Computed values

| formula | case | theory | remark | energy required for desorption of the etch product [eV] |
|---|---|---|---|---|
| (110) facet of MgF2 | reaction Mg(SCH3)* + F* → Mg vacancy + MgF(SCH3)(g) at a top Mg atom (originally bonded to 5 F), 1.58 nm² surface cell | ωB97M-V//r2SCAN+rVV10 | not checked against measurements | 5.37 |
| β-ZrF4(100) plus one ZrF4 formula unit | reaction Zr(PEt3)* + 4 F* → ZrF4(PEt3)(g) at the added Zr atom (originally bonded to 6 F), 1.54 nm² surface cell | ωB97M-V//r2SCAN+rVV10 | not checked against measurements; a state may be metastable | 2.63 |
| unmodified α-Al2O3(0001) surface | reaction AlCl3(THF)* + 3 H* (on O) → Al vacancy holding 3 H + AlCl3(THF)(g) at a top Al atom (originally bonded to 3 O), 1.37 nm² surface cell | HSE06-D3(BJ)//r2SCAN+rVV10 | not checked against measurements; a state may be metastable | 2.92 |
| fluorinated (-111) surface of monoclinic ZrO2 with 18.0 F atoms per nm² | reaction ZrCl* + 3 F* → Zr vacancy + ZrF3Cl(g) at a top Zr atom (originally bonded to 6 F; already out on the surface, 6.4 Å from its lattice site), rebuilt surface structure, A_cell = 1.33 nm² | RPBE//r2SCAN+rVV10 | not checked against measurements; the surface has many rebuilt forms, and lower ones may exist; the surface is metastable, as it has a lower form | 0.81 |